Calculated properties

According to r2SCAN meta-GGA, a (1 3 0)-oriented surface of ScPt$_{2}$Si (Cmcm) has an E$_{vac}$ − E$_{F}$ of 4.37 eV.